1. *CH3C(CH)C(CH2)CH3 + *O → *CH3C(C)C(CH2)CH3 + *OH on Ru(10-15): rev-vdW-DF2 carbon-hydrogen distance in the activated complex (bond being broken) 1.36 Å, hydrogen-oxygen distance in the activated complex (bond being formed) 1.33 Å, magnitude of the imaginary frequency at the transition state in the rigid-slab approximation 1458 1/cm, q_Bader(ads) at the TS -1.34 e, zero-point vibrational energy correction to the forward reaction barrier -0.11 eV